Q: What does DFT-PBEsol give for a 2D sheet of ordered MoS1.5Te0.5?
A: The reciprocal of the direction-averaged inverse hole effective mass is 1.834 m_0.

Q: What does DFT-PBE give for Li2TaVO6 [R3]?
A: The reciprocal of the direction-averaged inverse hole effective mass is 2.167 m_0.

Task: estimate the DFT-PBE result for Cd4Mg3SeTe6 [R3m].
Answer: reciprocal of the direction-averaged inverse hole effective mass 0.315 m_0

Task: estimate the WC result for rutile GeO2 [P42/mnm] (+1.6% strain along [100], no Poisson relaxation).
Answer: reciprocal of the direction-averaged inverse hole effective mass 1.639 m_0, strain-induced change in total energy 2.029 meV per atom and axial stress under uniaxial loading (tensile positive) 4.107 GPa

Task: estimate the DFT-r2SCAN result for ordered Mg0.25Cd0.5Zn0.25Te [P3m1].
Answer: reciprocal of the direction-averaged inverse hole effective mass 0.303 m_0

Task: estimate the DFT (LDA) result for Rb2CaH2Cl2 [P4/mmm] (on the lattice of K2CaH2Cl2) (remark: doubtful).
Answer: reciprocal of the direction-averaged inverse hole effective mass 1.671 m_0

Task: estimate the AM05 result for perovskite RbMnF3 [Pm-3m] (under biaxial strain of +2% in the (001) plane, other dimensions fixed) (remark: doubtful).
Answer: reciprocal of the direction-averaged inverse hole effective mass 2.997 m_0

Task: estimate the DFT-PBEsol result for MgCl2 [P42/mnm] (+1% biaxial strain in the (001) plane).
Answer: reciprocal of the direction-averaged inverse hole effective mass 1.594 m_0

Q: What does rev-vdW-DF2 give for Ge4SSe2Te [Pm] (-1% biaxial strain in the (001) plane)?
A: The reciprocal of the direction-averaged inverse hole effective mass is 0.270 m_0, the strain-induced change in total energy is 1.552 meV per atom and the average in-plane stress (tensile positive) is -0.953 GPa.

Q: What does DFT-PBE give for ordered Na0.5Li0.5NbO3 [R3] (uniaxial [0001] strain of -1.5%)?
A: The reciprocal of the direction-averaged inverse hole effective mass is 2.977 m_0, the strain-induced change in total energy is 1.520 meV per atom and the axial stress under uniaxial loading (tensile positive) is -2.488 GPa.

Q: What does DFT-PBE give for Na3NbO8 [I-42m] (+1% isotropic strain within the (001) plane) (remark: doubtful)?
A: The reciprocal of the direction-averaged inverse hole effective mass is 5.851 m_0.

Task: estimate the DFT-PBE result for Sr2CaO3 [P-3m1].
Answer: reciprocal of the direction-averaged inverse hole effective mass 0.846 m_0, Voigt–Reuss–Hill shear modulus 59.11 GPa, VRH-averaged elastic modulus E 145.5 GPa, elastic stiffness c11 166.3 GPa and elastic stiffness c12 52.19 GPa

Task: estimate the DFT-PBE result for ScInAlN3 [P3m1].
Answer: reciprocal of the direction-averaged inverse hole effective mass 0.709 m_0

Task: estimate the DFT-r2SCAN result for ordered Mg1.5Zn1.5Al2N4 [C2] (uniaxial [010] strain of -3%) (remark: doubtful).
Answer: reciprocal of the direction-averaged inverse hole effective mass 1.162 m_0

Q: What does DFT-PBE give for ordered Cs0.5K0.5Au [P4/mmm] (remark: doubtful: the gap is so narrow that the bands may be inverted)?
A: The reciprocal of the direction-averaged inverse hole effective mass is 0.174 m_0.

Task: estimate the rev-vdW-DF2 result for ordered Sn0.5Ge0.5Te [P21/m] (remark: doubtful: the gap is so narrow that the bands may be inverted).
Answer: reciprocal of the direction-averaged inverse hole effective mass 0.079 m_0

Q: What does DFT-PBEsol give for HfSiC2 [P63mc] (-1.6% isotropic strain within the (0001) plane)?
A: The reciprocal of the direction-averaged inverse hole effective mass is 0.249 m_0 and the average in-plane stress (tensile positive) is -4.709 GPa.

Q: What does PBEsol+D3 give for a sheet of CdI2?
A: The reciprocal of the direction-averaged inverse hole effective mass is 0.619 m_0 and the average in-plane Young's modulus of the sheet is 29.00 N/m.

Q: What does SCAN give for KNbSe3 [R3m]?
A: The reciprocal of the direction-averaged inverse hole effective mass is 0.523 m_0.

Q: What does DFT-PBE give for ordered Hf0.75Zr0.25O2 [I-42m] (+1.2% isotropic strain within the (100) plane) (remark: doubtful)?
A: The reciprocal of the direction-averaged inverse hole effective mass is 1.332 m_0.

Q: What does DFT-PBE give for In3Ga2AlP6 [Cm] (on the lattice of In3Ga2AlAs6) (remark: doubtful: the gap is so narrow that the bands may be inverted)?
A: The reciprocal of the direction-averaged inverse hole effective mass is 0.080 m_0.

Task: estimate the DFT-PBEsol result for PbSrTi2O6 [Fm-3m] (remark: doubtful).
Answer: reciprocal of the direction-averaged inverse hole effective mass 1.354 m_0

Task: estimate the DFT-PBE result for ordered Sc0.6In0.4N [R-3m].
Answer: reciprocal of the direction-averaged inverse hole effective mass 0.409 m_0

Q: What does DFT-PBEsol give for a 2D sheet of Hf2TiS5Se (lattice fixed to that of Hf2ZrS5Se)?
A: The reciprocal of the direction-averaged inverse hole effective mass is 0.218 m_0.

Q: What does DFT-PBE give for SnGeSi2O8 [Pm]?
A: The reciprocal of the direction-averaged inverse hole effective mass is 1.472 m_0.

Task: estimate the PBE+D3(BJ) result for ordered Sn0.5Si0.5O2 [C2] (-1.2% isotropic strain within the (010) plane) (remark: doubtful).
Answer: reciprocal of the direction-averaged inverse hole effective mass 4.978 m_0

Task: estimate the DFT (LDA) result for LiNbO2 [P63/mmc] (-2.4% uniaxial strain along [0001]).
Answer: reciprocal of the direction-averaged inverse hole effective mass 0.588 m_0

Task: estimate the LDA+U result for ScCu2InO4 [C2/m] (remark: doubtful).
Answer: reciprocal of the direction-averaged inverse hole effective mass 2.916 m_0

Q: What does LDA (VWN) give for anatase TiO2 (under biaxial strain of -3% in the (110) plane, other dimensions fixed) (remark: doubtful)?
A: The reciprocal of the direction-averaged inverse hole effective mass is 1.343 m_0.
Experiment gives unstrained TiO2 (anatase, I41/amd) a hole mass of 0.8 m_e (298 K).

Q: What does DFT (LDA) give for ordered Ti0.5Zr0.5O2 [Cmmm] (lattice fixed to that of HfZrO4)?
A: The reciprocal of the direction-averaged inverse hole effective mass is 2.074 m_0.

Q: What does DFT-PBE give for ordered ZnGe0.5Si0.5N2 [Pc] (-0.5% isotropic strain within the (100) plane)?
A: The reciprocal of the direction-averaged inverse hole effective mass is 0.697 m_0, the strain-induced change in total energy is 0.877 meV per atom and the average in-plane stress (tensile positive) is -2.011 GPa.

Task: estimate the DFT-PBE result for ordered Rb0.5Li0.5BiO2 [C2] (remark: doubtful).
Answer: reciprocal of the direction-averaged inverse hole effective mass 2.245 m_0